DFT results

When a neutral Si vacancy defect (Vac(Si)) (site 2 of 3) in C2 Ge3 Si3 Sn2 (P1) (30-atom cell, μi = μi(pure element)) is calculated with SevenNet-l3i5 (machine-learned potential) (remark: doubtful: it relaxed to a cell whose proportions differ from the given one's by over 8%), the E_form is 1.38 eV.

We ran r²SCAN on a neutral Sr vacancy defect (Vac(Sr)) in BST 50/50 (R3m) (40-atom cell, μi = μi(pure element)) and found that its E_form is 9.74 eV.